Computed values

hybrid DFT (HSE06) gives monoclinic BMnO3 (#11) a theoretical band gap E_g of 2.86 eV.
DFT (r2SCAN) predicts that orthorhombic Ag2AsNb3S6 (#38) has a 4d orbital population per Ag atom (occupied states) of 9.8, a band center ε_4d − E_F of occupied Ag states of -3.77 eV, a 4d orbital population per Nb atom (occupied states) of 4.1, a 4s orbital population per As atom (occupied states) of 1.9, a band center ε_4s − E_F of occupied As states of -9.72 eV and a 4p orbital population per As atom (occupied states) of 3.5.